bare (110) surface of RuO2, ordered monolayer of the amine C12H27N (R-NH2 → RNH2*, R = dodecyl), 5.1 molecules per nm², 2 per cell | rev-vdW-DF2 (remark: this kind of calculation missed its lab check; r2SCAN+rVV10's magnetism here may be an artefact; such tilts were far too large; not every molecule is bonded to the surface; without spin, though the layer may be magnetic) | average chain tilt angle with respect to the surface normal 24.5 degrees
bare tetragonal SrTiO3(001), TiO2-ended, ordered monolayer of the alcohol C8H18O (R-OH → RO* + H*, R = octyl, H* on a surface anion), 4.95 molecules per nm², 3 per cell | rev-vdW-DF2 (remark: this kind of calculation missed its lab check; such tilts were far too large) | average chain tilt angle with respect to the surface normal 27.3 degrees
clean Ir(111), ordered monolayer of the thiol C12H10S (R-SH → RS* + ½ H2, R = biphenyl-4-yl), 4.49 molecules per nm², 2 per cell | rev-vdW-DF2 (remark: this kind of calculation missed its lab check; such tilts were far too large) | average chain tilt angle with respect to the surface normal 29 degrees
bare GaN(10-10), ordered monolayer of the thiol C11H25NS (R-SH → RS* + H*, R = 11-aminoundecyl, H* on a surface anion), 2.43 molecules per nm², 2 per cell | rev-vdW-DF2 (remark: this kind of calculation missed its lab check; such tilts were far too large) | average chain tilt angle with respect to the surface normal 65.5 degrees
bare monoclinic ZrO2(-111), ordered monolayer of the thiol C6HF5S (R-SH → RS* + H*, R = pentafluorophenyl, H* on a surface anion), 3.38 molecules per nm², 3 per cell | rev-vdW-DF2 (remark: this kind of calculation missed its lab check; such tilts were far too large) | average chain tilt angle with respect to the surface normal 43 degrees
bare Cu(100), ordered monolayer of the carboxylic acid C13H10O2 (R-COOH → RCOO* + ½ H2, R = biphenyl-4-yl), 4.51 molecules per nm², 2 per cell | rev-vdW-DF2 (remark: this kind of calculation missed its lab check; such tilts were far too large) | average chain tilt angle with respect to the surface normal 4 degrees